Crystal & Space group & Case & Theory & Remark & net spin magnetisation per cell [Bohr magnetons] & Largest atomic spin magnetic moment [Bohr magnetons] \\
\hline
cesium gold iodide Cs3Au2I & No. 123 & I-site S, 1/4 substitution & PBEsol+D3 & doubtful: the moment doesn't fit the electron count, so bands are partly filled on this k-mesh & 0.808 & 0.703 \\